{"compound": "Pd4CaO8", "space_group": "R-3m, #166", "system": "ε_biax = -3% in the (0001) plane", "method": "LDA", "energy difference ΔE with respect to the unstrained lattice [meV per atom]": 16.49, "⟨σ∥⟩ (tension positive) [GPa]": -6.824}